Computed values

the reaction Ru(PF3)5(g) + 15/2 CH3OH(g) → Ru(s) + 15/2 CO(g) + 5 PH3(g) + 15 HF(g) was studied in r²SCAN+rVV10//rev-vdW-DF2 (remark: this method missed its lab check, putting depositions too far uphill), where its electronic reaction energy equals 23.94 eV, its reaction free energy with each gas at 1 bar (200 °C) equals 8.32 eV, its reaction free energy with each gas at 1 bar (300 °C) equals 5.56 eV and its reaction free energy with each gas at 1 bar (400 °C) equals 2.80 eV.
Within rev-vdW-DF2, the balanced reaction MoO2Br2(g) + 3 CH3CH(CH3)OH(g) ⟶ Mo(s) + 2 H2O(g) + 2 HBr(g) + 3 CH3C(CH3)O(g) (remark: this method missed its lab check, putting depositions too far uphill) is found to have an electronic reaction energy of 2.83 eV, a reaction free energy with each gas at 1 bar (200 °C) of 0.19 eV, a reaction free energy with each gas at 1 bar (300 °C) of -0.28 eV and a reaction free energy with each gas at 1 bar (400 °C) of -0.74 eV.
the reaction Rh(CH2CHCH2)3(g) + 3/2 CH3OH(g) → Rh(s) + 3/2 HCHO(g) + 9/2 C2H2(g) + 9/2 H2(g) was studied in rev-vdW-DF2 (remark: this method missed its lab check, putting depositions too far uphill), where its electronic reaction energy equals 11.57 eV, its reaction free energy with each gas at 1 bar (200 °C) equals 4.74 eV, its reaction free energy with each gas at 1 bar (300 °C) equals 3.59 eV and its reaction free energy with each gas at 1 bar (400 °C) equals 2.44 eV.